Simulation summary

- hexagonal IrSe2Zr6 [P-62m, no. 189]: DFT-r2SCAN unscreened plasma energy of the conduction electrons 3.26 eV, lowest of the three principal unscreened plasma energies 1.93 eV, lowest bulk plasmon energy 18.02 eV, localized surface plasmon resonance quality factor −ε_1/ε_2 at 633 nm 0.10, total solar absorptance of an opaque surface 39 %, visible light transmittance of a 10 nm film 19 %